DFT results

With r2SCAN + T-matrix and Boltzmann transport, we obtain for Be on C's site in C (Fd-3m) (charge +1, 3 unpaired electrons, no free-carrier scattering, 1e20 defects/cm³) (remark: this method missed its lab check on dopants that give free carriers; leaves out scattering by the defect's spin or reorientation) a lattice thermal conductivity (T = 300 K, boundary mean free path Λb = 20 nm) of 63.6 W m⁻¹ K⁻¹, a lattice thermal conductivity (T = 300 K, boundary mean free path Λb = 100 nm) of 181 W m⁻¹ K⁻¹ and a lattice thermal conductivity (T = 300 K, boundary mean free path Λb = 1000 nm) of 433 W m⁻¹ K⁻¹.
With HSE06 (partly with r2SCAN force constants) + T-matrix and Boltzmann transport, we obtain for Al on Zn's site in zinc-blende ZnSe (F-43m) (charge +1, no free-carrier scattering, 1e20 defects/cm³) (remark: the same calculation in r2SCAN missed its lab check on dopants that give free carriers; the defect's scattering is probably a little low) a lattice thermal conductivity (T = 300 K, boundary mean free path Λb = 20 nm) of 3.71 W m⁻¹ K⁻¹, a lattice thermal conductivity (T = 300 K, boundary mean free path Λb = 100 nm) of 7.19 W m⁻¹ K⁻¹ and a lattice thermal conductivity (T = 300 K, boundary mean free path Λb = 1000 nm) of 11.9 W m⁻¹ K⁻¹.
With PBEsol (partly with r2SCAN force constants) + T-matrix and Boltzmann transport, we obtain for Be replacing Sn in rutile tin dioxide (off-centre Be configuration, q = -2, n_def = 1 × 10^20 cm^-3, phonon–electron scattering omitted, directional avg.) (remark: the same calculation in r2SCAN missed its lab check on dopants that give free carriers; the defect's scattering is probably a little low) a lattice thermal conductivity κL at room temperature including only the force-constant perturbation of the defect of 21.1 W m⁻¹ K⁻¹.
With PBEsol (partly with r2SCAN force constants) + T-matrix and Boltzmann transport, we obtain for In replacing C in 3C-silicon carbide (defect conc. 1E20/cm3, q = +1, 2 unpaired e⁻, excl. free-carrier scattering) (remark: the same calculation in r2SCAN missed its lab check on dopants that give free carriers; the defect's scattering is probably a little low; leaves out scattering by the defect's spin or reorientation; may not be converged in the phonon mesh; rough, as its electronic state depends on the k-points) a lattice thermal conductivity (T = 300 K, boundary mean free path Λb = 20 nm) of 25.6 W m⁻¹ K⁻¹, a lattice thermal conductivity (T = 300 K, boundary mean free path Λb = 100 nm) of 48.8 W m⁻¹ K⁻¹ and a lattice thermal conductivity (T = 300 K, boundary mean free path Λb = 1000 nm) of 69.9 W m⁻¹ K⁻¹.
Calculations on Ce replacing In in rhombohedral indium gallium zinc oxide (R3m, No. 160) (ordered host, 1×10²⁰ defects per cm³ in charge state +1, excluding free-carrier scattering) with PBEsol (partly with r2SCAN force constants) + T-matrix and Boltzmann transport (remark: the same calculation in r2SCAN missed its lab check on dopants that give free carriers; the defect's scattering is probably a little low; the real, disordered material conducts heat much less well) yield an in-plane (⊥ c) lattice thermal conductivity at room temperature of 23.7 W m⁻¹ K⁻¹ and a lattice thermal conductivity along the c axis at room temperature of 15.9 W m⁻¹ K⁻¹.
Calculations on Mo replacing B in cubic boron phosphide (neutral charge state, 1 unpaired electron, defect concentration 1 × 10²⁰ cm⁻³) with HSE06 (partly with r2SCAN force constants) + T-matrix and Boltzmann transport (remark: the same calculation in r2SCAN missed its lab check; leaves out scattering by the defect's spin or reorientation; rough, as its electronic state depends on the k-points; the force constants are rough) yield a phonon thermal conductivity at room temperature with the defect's mass mismatch but unchanged force constants of 162 W m⁻¹ K⁻¹ and a lattice thermal conductivity κL at room temperature including only the force-constant perturbation of the defect of 205 W m⁻¹ K⁻¹.
With r2SCAN + T-matrix and Boltzmann transport, we obtain for B replacing O in bromellite (beryllium oxide) (q = -3, without phonon-carrier scattering, orientational average) (remark: this method missed its lab check on dopants that give free carriers; the defect's scattering is probably a little low) a kL (300 K, defect conc. 1e17 cm⁻³) of 353 W m⁻¹ K⁻¹, a phonon heat conductivity for 1 × 10¹⁸ defects per cubic centimetre at room temperature of 345 W m⁻¹ K⁻¹, a lattice thermal conductivity κl (300 K, 1e19 defects/cm³) of 285 W m⁻¹ K⁻¹, a phononic thermal conductivity at room temperature with 1 × 10²⁰ defects per cubic centimeter of 136 W m⁻¹ K⁻¹ and a lattice part of the thermal conductivity at room temperature with 1 × 10²¹ defects per cm³ of 47.0 W m⁻¹ K⁻¹.
With r2SCAN + T-matrix and Boltzmann transport, we obtain for Si replacing Zr in monoclinic zirconia (neutral charge state, relaxed off-site Si, orientation-averaged) (remark: this method missed its lab check; the host's anharmonic force constants fit less well than usual) a kL (300 K, defect conc. 1e17 cm⁻³) of 10.8 W m⁻¹ K⁻¹, a phonon heat conductivity for 1 × 10¹⁸ defects per cubic centimetre at room temperature of 10.7 W m⁻¹ K⁻¹, a lattice thermal conductivity κl (300 K, 1e19 defects/cm³) of 10.5 W m⁻¹ K⁻¹, a phononic thermal conductivity at room temperature with 1 × 10²⁰ defects per cubic centimeter of 8.58 W m⁻¹ K⁻¹ and a lattice part of the thermal conductivity at room temperature with 1 × 10²¹ defects per cm³ of 4.61 W m⁻¹ K⁻¹.